Calculated properties

r2SCAN + spin-orbit coupling predicts that LiBiCdF6 [P-31c] has a VB spin splitting of 0.00 meV, a VB spin-splitting coefficient α of 0.00 eV Å, a spin splitting Δ$_{CB}$ of 0.00 meV and a conduction band spin splitting parameter α$_c$ of 0.00 eV Å.

r2SCAN + spin-orbit coupling gives Fr3Cu3Sb2 [R-3m] a VB spin splitting of 0.00 meV, a VB spin-splitting coefficient α of 0.00 eV Å, a spin splitting Δ$_{CB}$ of 0.00 meV and a conduction band spin splitting parameter α$_c$ of 0.00 eV Å.